First-principles data

Sc4CuS2 (Cmcm) | DFT (r2SCAN) | hyperbolic spectral bandwidth Δ(ħω): 0.00 eV | average interband ε₂ between 800 and 2500 nm: 29